When the (011) surface plane of Ag8F28NiSc4Zn3 in P-1, #2 is calculated with DFT-r2SCAN, the surface energy is 0.48 J/m².

When the (131) surface plane of GeLaSb in Cmcm, #63 is calculated with DFT-r2SCAN, the surface energy is 0.79 J/m².

When the (10-1) surface of Y15TiO16(O2)8 in Cm is calculated with DFT-r2SCAN (remark: may be polar), the surface energy is 1.00 J/m².

When the (012) surface plane of GaNdTe2 in P21/m, #11 is calculated with r²SCAN+rVV10, the surface energy is 0.62 J/m².

We ran DFT-r2SCAN on the (111) surface plane of Pt5Se8 in F-43m, #216 and found that its surface energy is 0.57 J/m².

We ran DFT-r2SCAN on the (02-21) surface plane of Rh3Sm2Zn in R-3m, #166 and found that its surface energy is 1.63 J/m².

We ran DFT-r2SCAN on the (20-1) surface plane of Ga4O8Si in C2/m, #12 and found that its surface energy is 0.97 J/m².

When the (10-13) surface plane of Cd2Sb2Sr in P-3m1, #164 is calculated with r²SCAN+rVV10, the surface energy is 0.64 J/m².

When the (100) surface plane of Ca16MnO32Si7 in P1, #1 is calculated with DFT-r2SCAN, the surface energy is 1.04 J/m².

When the (110) surface plane of Gd2Sn2O7 (gadolinium stannate) in Fd-3m, #227 is calculated with DFT-r2SCAN, the surface energy is 2.04 J/m².

We ran DFT-r2SCAN on the (110) surface of Sc5Co2Ir in I4/mcm and found that its surface energy is 1.59 J/m².

We ran r²SCAN+rVV10 on the (10-17) surface plane of S4Sc5Se in R-3m, #166 and found that its surface energy is 0.97 J/m².

We ran DFT-r2SCAN on the (321) surface plane of Mn7NaO12 in Im-3, #204 and found that its surface energy is 1.34 J/m².

When the (111) surface plane of NTa2Ti in P4/nmm, #129 is calculated with DFT-r2SCAN, the surface energy is 2.34 J/m².

When the (100) surface plane of La3O3Sb in C2/m, #12 is calculated with DFT-r2SCAN, the surface energy is 0.62 J/m².

We ran DFT-r2SCAN on the (100) surface of V6NiSi in Pm-3 and found that its surface energy is 2.56 J/m².

When the (210) surface plane of BaSiF6 (barium fluosilicate) in F-43m, #216 is calculated with DFT-r2SCAN, the surface energy is 0.40 J/m².

We ran DFT-r2SCAN on the (10-1) surface plane of double perovskite tricalcium tungstate and found that its surface energy is 1.15 J/m².

We ran DFT-r2SCAN on the (10-11) surface plane of Ba6Pt2Zn in P-31m, #162 and found that its surface energy is 0.41 J/m².

When the (021) surface of Zr2Cu2Si3 in Cmcm is calculated with DFT-r2SCAN, the surface energy is 1.55 J/m².

We ran r²SCAN+rVV10 on the (10-11) surface plane of Cu2FeS8Sn3 in R-3m, #166 (no spin) and found that its surface energy is 0.60 J/m².

When the (011) surface plane of GeHf7O32Sn8 in Fmmm, #69 is calculated with DFT-r2SCAN, the surface energy is 1.42 J/m².

We ran DFT-r2SCAN on the (100) surface plane of Ag8AlCd16Ga7S32 in Cm, #8 and found that its surface energy is 0.41 J/m².

When the (112) surface plane of In4Sb3Se in I-42m, #121 is calculated with r²SCAN+rVV10, the surface energy is 0.44 J/m².